DFT results

AlSc2F9(10-10) surface (space group P-3m1), terminated by half a plane of F over AlF, from the bulk band edges by r2SCAN -> VBM depth below vacuum 11.56 eV